Calculated properties

When TiRh2Ge2 in I4/mmm (+1% biaxial strain in the (001) plane) is calculated with r2SCAN, the density of states within about 0.2 eV of the Fermi level is 0.568 states/eV per atom, the energy relative to the unstrained cell is 2.582 meV/atom and the mean in-plane stress, positive in tension is 2.526 GPa.
We ran WC on ScAu4In in Cmmm and found that its density of states within about 0.2 eV of the Fermi level is 0.350 states/eV per atom.
We ran HSE06 on Ta3Nb5Au2 in Amm2 (at 2 GPa) and found that its density of states within about 0.2 eV of the Fermi level is 0.698 states/eV per atom.
When Cu3Cd in Pm-3m is calculated with HSE06, the density of states within about 0.2 eV of the Fermi level is 0.259 states/eV per atom.
When CaHfIr in P4/nmm is calculated with HSE06, the density of states within about 0.2 eV of the Fermi level is 0.837 states/eV per atom.
When TiNi4Ga in Cmmm is calculated with HSE06, the density of states within about 0.2 eV of the Fermi level is 0.556 states/eV per atom.
When heazlewoodite (Ni3S2) is calculated with WC, the density of states within about 0.2 eV of the Fermi level is 0.393 states/eV per atom.
When Y6InBiO2 in Fm-3m is calculated with PBEsol, the density of states within about 0.2 eV of the Fermi level is 0.889 states/eV per atom.
We ran r2SCAN on ZrCuIn in P63/mmc and found that its density of states within about 0.2 eV of the Fermi level is 0.281 states/eV per atom, its Drude plasma energy (mean over directions) is 3.110 eV, its Drude plasma energy (in the basal plane) is 3.250 eV, its Drude plasma energy (along c) is 2.810 eV, its resistivity times mean free path, ρλ (mean over directions) is 28.10 10⁻¹⁶ Ω m² and its resistivity times mean free path, ρλ (in the basal plane) is 25.54 10⁻¹⁶ Ω m².
We ran PBEsol on Nb2Pd in Fmmm (+1% biaxial strain in the (100) plane, other dimensions held) and found that its density of states within about 0.2 eV of the Fermi level is 0.731 states/eV per atom, its mean Fermi velocity is 4.988 10⁵ m/s, its energy relative to the unstrained cell is 4.334 meV/atom and its mean in-plane stress, positive in tension is 4.113 GPa.
We ran HSE06 on LiMgPtP in F-43m and found that its density of states within about 0.2 eV of the Fermi level is 0.081 states/eV per atom.
When GaP in Fm-3m (on the lattice of InP) is calculated with r2SCAN, the density of states within about 0.2 eV of the Fermi level is 0.655 states/eV per atom and the mean Fermi velocity is 7.254 10⁵ m/s.